Computed values

| Compound | Symmetry | Theory | Remark | Formation enthalpy [eV per atom] |
|---|---|---|---|---|
| C$_{3}$GePb$_{4}$ | P$\bar{4}$3m | r2SCAN+rVV10 | doubtful: it includes the strain energy of another functional's geometry | 1.27 |